formula, method, unrelaxed separation energy per unit area [J/m2], interface distance d [Å], contact work function [eV], E_vac(with sheet) − E_vac(without sheet) [eV]
monolayer phosphorene on Mg(0001), r²SCAN+rVV10, 0.768, 2.64, 3.84, 0.653
single-layer MoS2 on an Y (0001) electrode, r²SCAN+rVV10, 1.95, 2.30, 3.35, 1.38
single-layer Sb2Te3 on a Tl (10-10) electrode, r²SCAN+rVV10, 0.468, 2.83, 3.68, 0.506
monolayer antimonene on PdTe2, r²SCAN+rVV10, 0.446, 2.74, 4.81, -0.452